{"formula": "orthorhombic Ta2VMn2Co", "sg": "Cmcm", "xc": "rSCAN", "electronic density of states near the Fermi level (within about 0.4 eV) [states/eV per atom]": 1.207}
{"formula": "trigonal ordered Ta0.5Nb0.5N", "sg": "P3m1", "case": "Nb-site Ti (site 4 of 4), 25% Ti-doped", "xc": "r²SCAN", "electronic density of states near the Fermi level (within about 0.4 eV) [states/eV per atom]": 0.238}
{"formula": "Ca2Pt2In3Ga", "sg": "Cm", "xc": "rMS-RPBEl", "electronic density of states near the Fermi level (within about 0.4 eV) [states/eV per atom]": 0.394}
{"formula": "C15 NbCo2", "sg": "Fd-3m", "case": "Ru substituting for Co, 1 in 16", "xc": "HSE06", "electronic density of states near the Fermi level (within about 0.4 eV) [states/eV per atom]": 0.880}
{"formula": "hexagonal VSn2", "sg": "P6222", "xc": "BLYP", "electronic density of states near the Fermi level (within about 0.4 eV) [states/eV per atom]": 0.680, "spin polarization near E_F [%]": 9.54, "maximum local spin moment [μ_B]": 0.722}
{"formula": "cubic RhPdCuIn", "sg": "F-43m", "case": "neutral antisite Rh on the Cu sublattice, 32-atom host supercell", "xc": "LDA", "electronic density of states near the Fermi level (within about 0.4 eV) [states/eV per atom]": 0.530}
{"formula": "tetragonal W2RuB2", "sg": "P4/mbm", "case": "neutral B vacancy, 30-atom host supercell", "xc": "r²SCAN", "electronic density of states near the Fermi level (within about 0.4 eV) [states/eV per atom]": 0.579}
{"formula": "monoclinic MoReS4", "sg": "Pc", "xc": "WC", "electronic density of states near the Fermi level (within about 0.4 eV) [states/eV per atom]": 0.490}
{"formula": "hexagonal BaPtZn", "sg": "P63/mmc", "case": "Zn-site Al, on 1 of 12 sublattice sites", "xc": "r²SCAN+SOC", "electronic density of states near the Fermi level (within about 0.4 eV) [states/eV per atom]": 0.450}
{"formula": "monoclinic TaV5C6", "sg": "C2/m", "case": "neutral C vacancy (site 2 of 2), 36-atom host supercell", "xc": "HSE06", "electronic density of states near the Fermi level (within about 0.4 eV) [states/eV per atom]": 0.399}
{"formula": "HfTi3C2N2", "sg": "P4mm", "case": "Mo substituting for Ti (site 1 of 3), 1 in 12", "xc": "PBEsol", "electronic density of states near the Fermi level (within about 0.4 eV) [states/eV per atom]": 0.318}
{"formula": "orthorhombic Pd8TaIn7", "sg": "Cmmm", "case": "pair in the middle configuration", "xc": "r²SCAN", "electronic density of states near the Fermi level (within about 0.4 eV) [states/eV per atom]": 0.407}
{"formula": "rhombohedral Sc4Ru2ZnGa", "sg": "R-3m", "case": "Zn-site Al, on 1 of 4 sublattice sites", "xc": "HSE06", "electronic density of states near the Fermi level (within about 0.4 eV) [states/eV per atom]": 0.418}
{"formula": "trigonal FeNiAs", "sg": "P31m", "case": "neutral interstitial H, 27-atom host supercell", "xc": "r²SCAN", "remark": "not the ground state", "electronic density of states near the Fermi level (within about 0.4 eV) [states/eV per atom]": 0.523, "spin polarization near E_F [%]": -18.63, "M_tot per cell [μ_B]": 24.31, "maximum local spin moment [μ_B]": 2.910}
{"formula": "VHg2Ga", "sg": "P4/mmm", "xc": "PBEsol", "electronic density of states near the Fermi level (within about 0.4 eV) [states/eV per atom]": 0.816, "G_H [GPa]": 42.44, "Young's modulus (Voigt–Reuss–Hill average) [GPa]": 113.5, "second-order elastic constant C11 [GPa]": 168.5, "second-order elastic constant C12 [GPa]": 92.60, "second-order elastic constant C13 [GPa]": 94.24}
{"formula": "tetragonal Ca2Ir2GeSi", "sg": "P4mm", "xc": "TM", "electronic density of states near the Fermi level (within about 0.4 eV) [states/eV per atom]": 0.475}
{"formula": "ThSi2-type YSi2", "sg": "I41/amd", "case": "Mg substituting for Si, 1 in 20", "xc": "BEEF-vdW", "electronic density of states near the Fermi level (within about 0.4 eV) [states/eV per atom]": 0.422}
{"formula": "Zr5Ir3", "sg": "P63/mcm", "case": "Ti substituting for Zr (8-fold site), 1 in 20", "xc": "BLYP", "electronic density of states near the Fermi level (within about 0.4 eV) [states/eV per atom]": 0.881}
{"formula": "orthorhombic Y3Ir2Pd", "sg": "Cmmm", "case": "Ir-site Co, 25% Co-doped", "xc": "HSE06", "electronic density of states near the Fermi level (within about 0.4 eV) [states/eV per atom]": 0.390, "spin polarization near E_F [%]": 7.33, "M_tot per cell [μ_B]": 1.689, "maximum local spin moment [μ_B]": 1.854}
{"formula": "monoclinic Ba5Mg4In4", "sg": "C2/m", "xc": "HSE06", "electronic density of states near the Fermi level (within about 0.4 eV) [states/eV per atom]": 0.704}
{"formula": "MgNi2P2", "sg": "I4/mmm", "xc": "r²SCAN", "electronic density of states near the Fermi level (within about 0.4 eV) [states/eV per atom]": 0.415}
{"formula": "rhombohedral CaLa3Pt8", "sg": "R3m", "xc": "TM", "electronic density of states near the Fermi level (within about 0.4 eV) [states/eV per atom]": 0.542}
{"formula": "rhombohedral Au5Sn", "sg": "R32", "case": "Sn-site Be, on 1 of 4 sublattice sites", "xc": "HSE06", "electronic density of states near the Fermi level (within about 0.4 eV) [states/eV per atom]": 0.231}
{"formula": "trigonal Zr6N", "sg": "P-31m", "xc": "PBEsol", "electronic density of states near the Fermi level (within about 0.4 eV) [states/eV per atom]": 0.931}
{"formula": "rhombohedral Sc2GeTe", "sg": "R3m", "case": "Te-site Sb, on 1 of 7 sublattice sites", "xc": "r²SCAN+SOC", "electronic density of states near the Fermi level (within about 0.4 eV) [states/eV per atom]": 0.294}
{"formula": "tetragonal NbCoAl5", "sg": "P4/mmm", "xc": "LDA", "electronic density of states near the Fermi level (within about 0.4 eV) [states/eV per atom]": 0.511}
{"formula": "tetragonal Zr5NbCN5", "sg": "P4/mmm", "case": "neutral antisite Nb on the Zr sublattice (next to 1 C and 5 N), 48-atom host supercell", "xc": "HLE17", "electronic density of states near the Fermi level (within about 0.4 eV) [states/eV per atom]": 0.338}
{"formula": "tetragonal NbW6Mo", "sg": "P4/mmm", "xc": "HSE06", "electronic density of states near the Fermi level (within about 0.4 eV) [states/eV per atom]": 0.316}
{"formula": "Ir2Si", "sg": "Pnma", "case": "As substituting for Si, 1 in 8", "xc": "r²SCAN", "electronic density of states near the Fermi level (within about 0.4 eV) [states/eV per atom]": 0.481}
{"formula": "orthorhombic PtSi2", "sg": "Pnnm", "xc": "rev-vdW-DF2", "remark": "doubtful: the k-mesh, or the interpolation on it, may be too coarse", "electronic density of states near the Fermi level (within about 0.4 eV) [states/eV per atom]": 0.318}
{"formula": "HfNb4C3", "sg": "P63/mmc", "xc": "r²SCAN", "electronic density of states near the Fermi level (within about 0.4 eV) [states/eV per atom]": 0.536}
{"formula": "orthorhombic Y3CuPd3Ga4", "sg": "Imm2", "xc": "PBEsol", "electronic density of states near the Fermi level (within about 0.4 eV) [states/eV per atom]": 0.623, "mixing energy relative to Y3Pd4Ga4 and Y3Cu4Ga4 in the Immm structure [meV/atom]": 4.179}